Simulation summary

Q: What does GGA-PBE give for ordered AlP0.5As0.25Sb0.25 in #8 (+1.5% axial strain in the [010] direction)?
A: The hole mass (harmonic mean over directions) is 0.257 m_e, the energy relative to the unstrained cell is 1.653 meV/atom and the uniaxial stress, positive in tension is 1.507 GPa.

Task: estimate the GGA-PBEsol result for Pb2CuTeO6 in I4/m.
Answer: net moment 0.1 μB per atom

Q: What does PET-OMat-S (machine-learned potential) give for Sb2S2Te in #139 (at a pressure of 4 GPa) (remark: without LO-TO splitting)?
A: The top optical phonon is 290 cm⁻¹.

Q: What does GGA-PBE give for InScAl2O6 in #14 (biaxial ε∥ = -1%, (001) plane)?
A: The longest distance from O to its first shell of neighbours is 1.857 Å and the strain normal to the (001) plane is 0.556 %.